First-principles data

HSE06 run on tetragonal SrGa₂O₄ (strontium gallate) (space group I-42d, no. 122), neutral O vacancy defect, 28-atom supercell, elemental reference states (remark: doubtful: it includes the strain energy of another functional's geometry) finished: formation energy = 4.60 eV
r²SCAN run on tetragonal SnAs (tin arsenide) (space group I4mm, no. 107), (100) surface, t_film = 4.0 Å finished: work function = 4.80 eV
r²SCAN run on orthorhombic Ca₂Ni₂GaC (space group Immm, no. 71) finished: density of states within about 0.4 eV of the Fermi level = 0.401 states/eV per atom
LDA run on UPb2 (space group Cmmm), (100) surface, 4.5 Å film (remark: doubtful: it includes the strain energy of another functional's geometry) finished: surface energy = 0.76 J/m2
PBEsol run on tetragonal ZrMnFeP₂ (space group I-4m2, no. 119), Ti at the Zr position, substituted fraction x = 1/5 finished: substitution energy = 0.98 eV
r2SCAN+rVV10 run on tetragonal CrBr₂ (chromium dibromide) (space group P4₂/mnm, no. 136), (001) surface, t_film = 9.4 Å finished: largest spin moment on one atom = 3.821 μB
HSE06 run on rhombohedral Mg₄ZrNb₃N₈ (space group R-3m, no. 166), neutral N vacancy defect (next to 3 Mg, 2 Nb and 1 Zr), 32-atom supercell, elemental reference states (remark: doubtful: it includes the strain energy of another functional's geometry) finished: formation energy = 3.05 eV
N12 run on RbTlC2O6 (space group R-3), neutral H interstitial, 30-atom cell finished: net spin moment of the cell = 0.998 μB, largest spin moment on one atom = 0.298 μB
PBEsol+DMFT run on tetragonal HfV₅Nb₂Co₄ (space group I4/mmm, no. 139) finished: largest lasting moment of a d shell in the paramagnet = 1.400 μB, largest instantaneous moment of a d shell = 2.283 μB, mass enhancement of the quasiparticles = 1.887
HSE06 run on hexagonal SrAg₃Ga₂ (space group P6/mmm, no. 191), Pb at the Ga position, substituted fraction x = 1/12 finished: substitution energy = 0.48 eV
PBEsol+DMFT run on MoMnInC (space group P-3m1), Fe substituting for Mn, 1 in 8 finished: largest lasting moment of a d shell in the paramagnet = 2.095 μB, largest instantaneous moment of a d shell = 2.695 μB
r²SCAN run on hexagonal ZrTaSi (space group P-62m, no. 189) finished: density of states within about 0.4 eV of the Fermi level = 0.749 states/eV per atom
r²SCAN run on tetragonal Mn₃Pd₄In (space group I4/mmm, no. 139), Cd at the In position, substituted fraction x = 1/4 finished: density of states within about 0.4 eV of the Fermi level = 0.333 states/eV per atom, spin polarisation near the Fermi level = 1.59 %, net spin moment of the cell = 0.191 μB, largest spin moment on one atom = 4.313 μB
LDA run on monoclinic Ba₂SrIn₂As₄ (space group C2/m, no. 12), (010) surface, t_film = 8.7 Å (remark: doubtful: it includes the strain energy of another functional's geometry) finished: surface energy = 0.84 J/m2
r²SCAN run on monoclinic Ru₅Ni₂Pt (space group Cm, no. 8) finished: formation energy = 0.15 eV/atom
r²SCAN run on Mg2MnNi3 (space group P63/mmc), (10-10) surface, 12.7 Å film finished: density of states within about 0.2 eV of the Fermi level = 0.511 states/eV per atom, spin polarisation near the Fermi level = -26.43 %, largest spin moment on one atom = 3.572 μB
r²SCAN run on orthorhombic W₃B (space group Cmcm, no. 63), neutral B vacancy defect, boron-rich, 24 atoms/cell finished: formation energy = 2.59 eV
PET-OMAD-S (machine-learned potential) run on hexagonal Y₆Cu₆Te₂Se (space group P-62m, no. 189) finished: transverse speed of sound in a polycrystal = 2.012 km/s, elastic Debye temperature = 240.4 K
PBEsol+DMFT run on MgYNi2Si2 (space group P-3m1) finished: largest lasting moment of a d shell in the paramagnet = 0.038 μB, largest instantaneous moment of a d shell = 0.956 μB, mass enhancement of the quasiparticles = 1.113
MACE-MPA-0 (machine-learned potential) run on tetragonal ZrPt₅Sb (space group P4/mmm, no. 123), Ta at the Zr position, substituted fraction x = 1/4 finished: substitution energy = 1.40 eV
PET-MAD-S 1.6 (machine-learned potential) run on Rh3S8 (space group R-3), Br substituting for S (4-fold site), 1 in 24 finished: substitution energy = 1.31 eV
HSE06 run on orthorhombic ordered ZnS₀.₆₂₅Se₀.₃₇₅ (space group Pmm2, no. 25), Li at the Zn position (site 4 of 5), substituted fraction x = 1/16 (remark: doubtful: it includes the strain energy of another functional's geometry) finished: substitution energy = 1.00 eV
rev-vdW-DF2 run on monoclinic ordered Al₀.₅In₀.₅Se (space group Cm, no. 8) finished: theoretical band gap = 1.06 eV
LC-ωPBE run on rhombohedral Ga₂NP (space group R3m, no. 160), Al at the Ga position (next to 4 N), substituted fraction x = 1/16 finished: theoretical widest gap near the Fermi level = 4.574 eV, theoretical gap between filled and empty levels = 4.574 eV